crystal, case, functional, remark, core-level Cl 2p3/2 binding-energy shift (relative to Cl bonded to Zn in gaseous ZnCl2) [eV]
a-InGaZnO₄ with OH coverage of 6.9 nm⁻², "Cl atom (bonded to Zn; accepting 2 H bonds from O) of intact adsorbed ZnCl2, coverage 0.86 per nm²", HSE06 ΔSCF on r2SCAN+rVV10 geometries, "not checked against measurements; one small patch, and a learned potential made the glass; the surface is metastable, as it has a lower form; a bond of the surface opens", -2.34